{"compound": "cubic IrCoAl2(110)", "space_group": "Fm-3m", "system": "16.5 Å thick film", "method": "DFT (LDA)", "near-Fermi-level density of states (DOS, window half-width ≈ 0.2 eV) [states/eV per atom]": 0.366}